First-principles data

a-InGaO (In:Ga = 1:5), Ga atom (bonded to 4 O and 1 H; to 5 O without the defect; 1.78 Å from the defect) at an O vacancy holding one H (charge +1; as H on metal; the missing O was bonded to 3 Ga; nearest metals Ga at 1.7 Å, Ga at 2.1 Å, Ga at 2.2 Å, Ga at 3.4 Å and Ga at 3.6 Å) by r2SCAN meta-GGA (remark: such values missed their lab check; a learned potential made the glass; the structure isn't a minimum in HSE06; the sign means little, as η is near 1) => ⁷¹Ga quadrupolar coupling constant C_Q 30.8 MHz, ηQ 0.91
a-GaZnO (Ga:Zn = 5:1), Ga atom (bonded to 5 O; 3.74 Å from the defect) at interstitial H (charge +1; as a hydroxyl; nearest metals Ga at 2.5 Å, Ga at 2.5 Å, Ga at 2.8 Å, Zn at 3.1 Å and Zn at 3.3 Å) by LAK on r²SCAN geometries (remark: such values missed their lab check; a learned potential made the glass) => ⁷¹Ga quadrupolar coupling constant C_Q -21.7 MHz
a-InGaO (In:Ga = 1:1), Ga atom (bonded to 4 O; 3.22 Å from the defect) at an O vacancy holding one H (charge -1; as H on metal; the missing O was bonded to 1 In and 2 Ga; nearest metals Ga at 1.6 Å, Ga at 1.6 Å, In at 2.3 Å, In at 3.4 Å and Ga at 3.6 Å) by LAK on r²SCAN geometries (remark: such values missed their lab check; a learned potential made the glass; metals trap two of the electrons, and in HSE06 such forms are almost never as stable as charge +1) => ⁷¹Ga quadrupolar coupling constant C_Q 15.9 MHz
amorphous indium gallium zinc oxide with an atomic ratio of In:Ga:Zn = 2:3:1, Ga atom (bonded to 5 O; 3.68 Å from the defect) at an O vacancy holding one H (charge -1; as H on metal; the missing O was bonded to 2 In, 1 Ga and 1 Zn; nearest metals In at 2.1 Å, Zn at 2.1 Å, Ga at 2.3 Å, In at 2.9 Å and Ga at 3.4 Å) by HSE06 on r²SCAN geometries (remark: such values missed their lab check; a learned potential made the glass; it may ionize in a larger cell; metals trap two of the electrons, and in HSE06 such forms are almost never as stable as charge +1) => ⁷¹Ga quadrupolar coupling constant C_Q -22.1 MHz
a-GaZnO (Ga:Zn = 1:1), Ga atom (bonded to 4 O at 1.81 to 1.95 Å) (the lower in coupling of 2 such), melt-quench model no. 5, without defects by r2SCAN meta-GGA (remark: such values missed their lab check; a learned potential made the glass) => ⁷¹Ga quadrupolar coupling constant C_Q -17.8 MHz, ηQ 0.64
amorphous indium gallium zinc oxide with an atomic ratio of In:Ga:Zn = 1:1:2, Ga atom (with a share of the trapped electrons; neighbours O at 1.87, 1.93 and 2.00 Å; nearest metal In at 2.74 Å; 2.22 Å from the defect) at an O vacancy holding one H (charge -1; as H on metal; the missing O was bonded to 1 In, 1 Ga and 2 Zn; nearest metals In at 2.0 Å, Zn at 2.0 Å, Zn at 2.1 Å, Ga at 2.2 Å and Zn at 3.4 Å) by LAK on r²SCAN geometries (remark: such values missed their lab check; a learned potential made the glass; metals trap two of the electrons, and in HSE06 such forms are almost never as stable as charge +1) => ⁷¹Ga quadrupolar coupling constant C_Q 28.3 MHz, ηQ 0.48
amorphous indium gallium zinc oxide with an atomic ratio of In:Ga:Zn = 2:1:3, Ga atom (bonded to 4 O; 3.31 Å from the defect) at interstitial H (charge -1; as H on metal; nearest metals In at 1.8 Å, Zn at 2.4 Å, Zn at 2.5 Å, In at 2.8 Å and Zn at 3.0 Å) by r2SCAN meta-GGA (remark: such values missed their lab check; a learned potential made the glass; usually not the lowest form at this charge) => ⁷¹Ga quadrupolar coupling constant C_Q -12.6 MHz, ηQ 0.65
amorphous Ga-Zn oxide (Ga:Zn = 2:1), Ga atom (bonded to 4 O at 1.80 to 1.85 Å), defect-free, quenched sample 3 by r2SCAN meta-GGA (remark: such values missed their lab check; a learned potential made the glass) => ⁷¹Ga quadrupolar coupling constant C_Q 10.7 MHz, ηQ 0.14
InGaZnO4 (amorphous, low density, 4.75 g/cm³), Ga atom (bonded to 5 O; to 4 O without the defect; 2.41 Å from the defect) at interstitial H (charge +1; as a hydroxyl; nearest metals Ga at 2.4 Å, Zn at 2.6 Å, In at 2.7 Å, Ga at 3.2 Å and Zn at 3.3 Å) by HSE06 on r²SCAN geometries (remark: such values missed their lab check; a learned potential made the glass; includes a lasting rearrangement of the glass) => ⁷¹Ga quadrupolar coupling constant C_Q -30.8 MHz
a-InGaO (In:Ga = 3:1), Ga atom (neighbours O at 1.89, 1.89, 1.92 and 2.00 Å; H at 1.81 Å; nearest metal In at 3.11 Å; 1.81 Å from the defect) at an O vacancy holding one H (charge +1; as H on metal; the missing O was bonded to 3 In and 1 Ga; nearest metals Ga at 2.0 Å, In at 2.1 Å, In at 2.2 Å, In at 2.4 Å and In at 3.6 Å) by HSE06 on r²SCAN geometries (remark: such values missed their lab check; a learned potential made the glass) => ⁷¹Ga quadrupolar coupling constant C_Q 17.7 MHz, ηQ 0.51
a-InGaO (In:Ga = 1:2), Ga atom (bonded to 4 O; 2.84 Å from the defect) at an O vacancy (charge +2; the missing O was bonded to 1 In and 2 Ga; nearest metals Ga at 2.1 Å, Ga at 2.4 Å, Ga at 2.8 Å, In at 3.2 Å and Ga at 3.4 Å) by HSE06 on r²SCAN geometries (remark: such values missed their lab check; a learned potential made the glass; includes a lasting rearrangement of the glass) => ⁷¹Ga quadrupolar coupling constant C_Q 14.8 MHz
amorphous indium gallium zinc oxide with an atomic ratio of In:Ga:Zn = 3:2:1, Ga atom (bonded to 5 O; 2.43 Å from the defect) at interstitial H (charge -1; as a hydroxyl; nearest metals Ga at 2.4 Å, In at 2.7 Å, Ga at 2.8 Å, Ga at 3.0 Å and Ga at 3.0 Å) by LAK on r²SCAN geometries (remark: such values missed their lab check; a learned potential made the glass; metals trap two of the electrons, and in HSE06 such forms are almost never as stable as charge +1) => ⁷¹Ga quadrupolar coupling constant C_Q -14.7 MHz
a-GaZnO (Ga:Zn = 1:2), Ga atom (with a share of the trapped electrons; neighbours O at 1.86, 1.87 and 1.89 Å; nearest metal Ga at 2.62 Å; 1.69 Å from the defect) at an O vacancy (charge 0; the missing O was bonded to 3 Ga and 1 Zn; nearest metals Ga at 1.6 Å, Ga at 1.7 Å, Ga at 2.1 Å, Zn at 2.4 Å and Ga at 3.1 Å) by LAK on r²SCAN geometries (remark: such values missed their lab check; a learned potential made the glass) => ⁷¹Ga quadrupolar coupling constant C_Q 9.5 MHz, ηQ 0.67
a-InGaO (In:Ga = 2:1), Ga atom (neighbours O at 1.91, 1.92, 1.94 and 2.08 Å; H at 1.65 Å; nearest metal In at 3.15 Å; 1.65 Å from the defect) at an O vacancy holding one H (charge -1; as H on metal; the missing O was bonded to 1 In and 2 Ga; nearest metals Ga at 1.8 Å, Ga at 2.0 Å, In at 2.4 Å, Ga at 2.8 Å and In at 3.1 Å) by r2SCAN meta-GGA (remark: such values missed their lab check; a learned potential made the glass; it may ionize in a larger cell; metals trap two of the electrons, and in HSE06 such forms are almost never as stable as charge +1) => ⁷¹Ga quadrupolar coupling constant C_Q 14.9 MHz, ηQ 0.82
amorphous Ga2O3, Ga atom (bonded to 5 O; 3.67 Å from the defect) at an O vacancy holding two H (charge +2; as one H on metal and a hydroxyl; the missing O was bonded to 3 Ga; nearest metals Ga at 1.9 Å, Ga at 2.3 Å, Ga at 2.5 Å, Ga at 2.7 Å and Ga at 2.9 Å) by r2SCAN meta-GGA (remark: such values missed their lab check; a learned potential made the glass) => ⁷¹Ga quadrupolar coupling constant C_Q 25.1 MHz, ηQ 0.58
amorphous indium gallium zinc oxide with an atomic ratio of In:Ga:Zn = 1:4:1, Ga atom (bonded to 4 O; 2.93 Å from the defect) at an O vacancy holding two H (charge +2; as one H on metal and a hydroxyl; the missing O was bonded to 2 Ga and 1 Zn; nearest metals Ga at 1.9 Å, Ga at 2.2 Å, Zn at 2.6 Å, Ga at 3.0 Å and Ga at 3.6 Å) by r2SCAN meta-GGA (remark: such values missed their lab check; a learned potential made the glass) => ⁷¹Ga quadrupolar coupling constant C_Q 20.7 MHz, ηQ 0.71
amorphous indium gallium zinc oxide with an atomic ratio of In:Ga:Zn = 1:2:1, Ga atom (with a share of the trapped electrons; neighbours O at 1.86, 1.98 and 1.99 Å; nearest metal Zn at 2.36 Å; 3.17 Å from the defect) at interstitial H (charge -1; as a hydroxyl; nearest metals Zn at 2.2 Å, Ga at 2.2 Å, In at 2.7 Å, Zn at 2.8 Å and Ga at 3.1 Å) by HSE06 on r²SCAN geometries (remark: such values missed their lab check; a learned potential made the glass; metals trap two of the electrons, and in HSE06 such forms are almost never as stable as charge +1) => ⁷¹Ga quadrupolar coupling constant C_Q -29.1 MHz, ηQ 0.75
amorphous indium gallium zinc oxide with an atomic ratio of In:Ga:Zn = 1:3:6, Ga atom (bonded to 4 O; 3.35 Å from the defect) at an O vacancy (charge 0; the missing O was bonded to 2 Ga and 1 Zn; nearest metals Ga at 1.5 Å, Ga at 1.6 Å, Zn at 2.4 Å, Ga at 3.3 Å and Zn at 3.5 Å) by HSE06 on r²SCAN geometries (remark: such values missed their lab check; a learned potential made the glass) => ⁷¹Ga quadrupolar coupling constant C_Q 11.6 MHz